First-principles data

HfSnTe4 (Cmc21) by HSE06 → theoretical band gap 0.62 eV
SnSTe (Pm), Pm order with 63% unlike pairs by rev-vdW-DF2 → formation enthalpy -0.27 eV per atom
W8Pt (I4/mmm) by SevenNet-l3i5 (machine-learned potential) → G_VRH 79.34 GPa, VRH-averaged elastic modulus E 218.1 GPa, single-crystal elastic constant C11 365.4 GPa, single-crystal elastic constant C12 263.0 GPa, single-crystal elastic constant C13 248.5 GPa, single-crystal elastic constant C33 353.9 GPa
MgVO3 (Cmcm), (010)-plane biaxial strain: -2% by HSE06+BSE → electron–hole binding energy of the lowest direct excitonic state 3.232 eV, optical gap (lowest bright exciton) 2.748 eV
Ga2Al2NP3 (P3m1) by r2SCAN → formation enthalpy -0.56 eV per atom
In2S3 (Cc) by mBEEF → theoretical band gap 2.34 eV [lab value: In2S3 (β, I41/amd): band gap = 2.1 eV (indirect)]
BaCaMn4P4 (Pm) by HSE06 (remark: doubtful: it includes the strain energy of another functional's geometry) → formation enthalpy -0.33 eV per atom
Sn3Si2GeN8 (Cm), at p = 2.5 GPa by r2SCAN (remark: without LO-TO splitting) → highest Γ-point phonon frequency 903 cm-1
Ca2Al3Ga5 (P2) by optPBE-vdW → D(E) averaged from about 0.2 eV below to about 0.2 eV above EF 0.217 states/eV per atom, relative energy vs. C222 ordering 36.78 meV/atom
Ir8Li3ZnGe4 (I4/mmm) by LDA (VWN) → D(E) averaged from about 0.4 eV below to about 0.4 eV above EF 0.244 states/eV per atom
CaY2TiP4 (P2/m) by PBEsol → formation enthalpy -1.31 eV per atom
CdZn2S2Se (R3m) by Stillinger-Weber (force field) → single-crystal elastic constant C44 29.99 GPa, Hill-averaged Poisson ratio 0.312, polycrystalline longitudinal sound velocity 5.046 km/s, polycrystalline transverse sound velocity 2.635 km/s, Debye temperature derived from elastic moduli 312.1 K
In4Co (Ibam) by WC (remark: doubtful: it includes the strain energy of another functional's geometry) → formation enthalpy -0.02 eV per atom
Nb3Au2 (I4/mmm), +1% biaxial strain in the (001) plane by HSE06 → theoretical band gap 0.00 eV
YAlGeO5 (Pbam) by HSE06 → theoretical minimum vertical band gap 5.916 eV
ZnIrF6 (P-31c) by r2SCAN → minimum optical phonon frequency ω_min at the Γ point (imaginary modes negative) 78.34 cm-1